Ca5As3 (space group P63/mcm); r2SCAN+rVV10; ρ_calc 3.39 g/cm^3; energy above the convex hull of competing phases -29 meV/atom; cohesive energy Ec 3.86 eV per atom; N(EF) 0.06 per eV per atom [experiment: density = 3.42 g/cm³ (Mn5Si3 type, X-ray density, X-ray diffraction)]
ZnCuTi₂Si₂ (space group No. 31); r²SCAN; ρ_calc 5.54 g/cm^3; energy above the convex hull of competing phases 68 meV/atom; cohesive energy Ec 4.51 eV per atom; N(EF) 0.46 per eV per atom
HfTe₂ (space group No. 165); r2SCAN+D4; ρ_calc 7.21 g/cm^3; energy above the convex hull of competing phases 17 meV/atom; N(EF) 0.09 per eV per atom
Te (space group No. 58); r2SCAN+rVV10; ρ_calc 5.73 g/cm^3; energy above the convex hull of competing phases 70 meV/atom; cohesive energy Ec 2.44 eV per atom [experiment: Te (P3121): cohesive energy = 197 kJ/mol (heat of atomisation); Te (hexagonal-rhombohedral, metallic, P3121): density = 6.24 g/cm³]
Ta₄Zr₂S (space group No. 129); r²SCAN; ρ_calc 11.73 g/cm^3; cohesive energy Ec 7.04 eV per atom; N(EF) 0.995 per eV per atom
La8Ni3CoO16 (space group C2/m); r2SCAN+U; ρ_calc 6.92 g/cm^3; energy above the convex hull of competing phases 10 meV/atom
Sn₇MoMg₈Sb₁₅I (space group No. 1); r2SCAN+rVV10; ρ_calc 4.64 g/cm^3; energy above the convex hull of competing phases 147 meV/atom; cohesive energy Ec 2.87 eV per atom
Ga₃Ru₃Ti (space group No. 63); r²SCAN; ρ_calc 9.54 g/cm^3; energy above the convex hull of competing phases 25 meV/atom; cohesive energy Ec 5.14 eV per atom; N(EF) 0.39 per eV per atom
Pb₄Au₃Th₃ (space group No. 220); r²SCAN; ρ_calc 13.23 g/cm^3; energy above the convex hull of competing phases -53 meV/atom; cohesive energy Ec 4.54 eV per atom; N(EF) 0.79 per eV per atom
(NH4)2Cd4ClF9 (space group P21/m); r²SCAN; ρ_calc 4.38 g/cm^3; energy above the convex hull of competing phases 33 meV/atom; cohesive energy Ec 3.35 eV per atom
Ta₄Hf₃ScBa₈O₂₄ (space group No. 156); r²SCAN; ρ_calc 7.96 g/cm^3; energy above the convex hull of competing phases 55 meV/atom; cohesive energy Ec 6.87 eV per atom
Ni6IrZn3Ga2 (space group Pmmm); r²SCAN; ρ_calc 10.28 g/cm^3; energy above the convex hull of competing phases 27 meV/atom; cohesive energy Ec 4.04 eV per atom; N(EF) 0.44 per eV per atom
Tc₂VAs (space group No. 225); r2SCAN+rVV10; ρ_calc 9.88 g/cm^3; energy above the convex hull of competing phases 85 meV/atom; cohesive energy Ec 5.61 eV per atom; N(EF) 0.33 per eV per atom
YCu5S4 (space group R3m); r²SCAN; ρ_calc 5.41 g/cm^3; cohesive energy Ec 4.27 eV per atom
AlZn (space group No. 194); r²SCAN; ρ_calc 5.06 g/cm^3; energy above the convex hull of competing phases 21 meV/atom; cohesive energy Ec 2.51 eV per atom; N(EF) 0.31 per eV per atom
sodalite-type Al₆Sr₄O₁₂S; r2SCAN+rVV10; ρ_calc 3.09 g/cm^3; energy above the convex hull of competing phases 23 meV/atom; cohesive energy Ec 6.19 eV per atom
Ruddlesden-Popper Al₂La₂SrO₇; r²SCAN; ρ_calc 6.09 g/cm^3; energy above the convex hull of competing phases 5 meV/atom; cohesive energy Ec 6.57 eV per atom
Ru3Ge (space group C2/m); LDA; ρ_calc 11.78 g/cm^3; energy above the convex hull of competing phases 130 meV/atom; N(EF) 0.76 per eV per atom
MoTa₃S₈ (space group No. 8); r2SCAN+rVV10; ρ_calc 6.47 g/cm^3; energy above the convex hull of competing phases 7 meV/atom; cohesive energy Ec 5.79 eV per atom; N(EF) 0.23 per eV per atom
Zr₃SeS (space group No. 129); r2SCAN+D4; ρ_calc 6.16 g/cm^3; N(EF) 0.342 per eV per atom
Na₂Si₂O₅ (space group No. 67); r²SCAN; ρ_calc 2.33 g/cm^3; energy above the convex hull of competing phases 33 meV/atom; cohesive energy Ec 5.55 eV per atom [experiment: Na2Si2O5 (monoclinic, P21/c): density = 2.6 g/cm³]
Mo₅UY₃₅LaO₇₂ (space group No. 1); r²SCAN; ρ_calc 5.45 g/cm^3
Al₂La₈Ba₂O₂N₃ (space group No. 123); r²SCAN; ρ_calc 5.89 g/cm^3; energy above the convex hull of competing phases 180 meV/atom; cohesive energy Ec 4.94 eV per atom; N(EF) 0.49 per eV per atom
tetragonal YOF; r²SCAN; ρ_calc 5.14 g/cm^3; energy above the convex hull of competing phases 17 meV/atom; cohesive energy Ec 6.81 eV per atom [experiment: YOF (phase not stated): density = 5.18 g/cm³]